First-principles data

Calculations on an added C atom (bonded to 1 O at 1.13 Å and 1 C at 1.35 Å with an angle of 170°; 0.7 Å into the amorphous SiO2 from the interface) at interstitial C (charge +2; 0.7 Å into the amorphous SiO2 from the interface) in a stack of SiO2 on (11-20) 4H-SiC with HSE06 (remark: one small model of the interface; atoms move off their sites) yield an intrinsic-atomic-orbital (IAO) charge of C (ground state) of 0.56 e.